amorphous In-Ga-Zn oxide (In:Ga:Zn = 10:1:1), O atom (bonded to 3 In at 2.04 to 2.23 Å), defect-free, quenched sample 3
functional: HSE06 on r2SCAN geometries
remark: such values missed their lab check; a learned potential made the glass
¹⁷O quadrupolar coupling constant C_Q: -3.53 MHz